DFT results

| compound | symmetry | functional | result |
|---|---|---|---|
| Nb$_{3}$WFe$_{8}$ | P3m1 | r²SCAN | computed band gap including spin-orbit coupling 0.00 eV |
| Sr$_{2}$RhSb$_{2}$ | C2/m | r2SCAN+rVV10 | interband ε$_{2}$ at 3 eV 7.7; interband ε$_{2}$ at 5 eV 6.4 |
| LaIrZnGe2 | I-4m2 | r²SCAN | computed band gap including spin-orbit coupling 0.00 eV |
| AgCuF$_{3}$ | P2$_{1}$/c | r2SCAN+U | NN Cu–F separation 1.88 Å; NN Ag–F separation 2.37 Å |
| K$_{5}$AgO$_{2}$Se | P4/mmm | r2SCAN+rVV10 shifted to the HSE06 gap | index of refraction at 589 nm for light polarized perpendicular to the c-axis 1.80; refractive index along the c axis at 589 nm 1.91 |
| Yb4OCl6 | P63mc | r2SCAN shifted to the HSE06 gap + spin-orbit coupling | computed absorption edge offset above E$_{g}$ 0.53 eV; E$_{onset}$ (direct absorption, α = 10/μm) 3.28 eV; α$_{direct}$ at λ = 589 nm 0.00 per μm; theoretical maximum power conversion efficiency of a 0.5 μm thick solar cell from direct absorption 5.3 % |
| LaRh2Al2 | I4/mmm | r²SCAN | λ at the reflectance dip 410 nm; reflectance at the dip minimum 47 % |
| Tm$_{5}$Ir$_{3}$ | P6$_{3}$/mcm | r²SCAN | formation enthalpy -0.94 eV atom⁻¹ |
| C$_{6}$H$_{8}$N$_{12}$Zn | P$\bar{1}$ | HSE | computed minimum direct energy gap 4.54 eV; computed band gap including spin-orbit coupling 4.52 eV |
| C$_{10}$H$_{6}$O$_{2}$S$_{2}$ | P2$_{1}$/c | r2SCAN+rVV10 shifted to the HSE06 gap | refractive index extrapolated to infinite wavelength 1.99; electronic contribution to the dielectric constant 3.95; refractive index n (λ = 589 nm) 2.14; optical anisotropy Δn in the long-wavelength limit 0.071; birefringence value (Δn) at λ = 589 nm 0.113; Abbe number 6.2 |
| CaZn$_{2}$F$_{6}$ | C2/m | r²SCAN | NN Zn–F separation 1.97 Å; NN Ca–F separation 2.26 Å |
| HfPt2Au | P4/mmm | r²SCAN | lightness (L*) 77; a* (CIELAB colour) -3; CIELAB yellow-blue coordinate b* 2; C*$_{ab}$ 4 |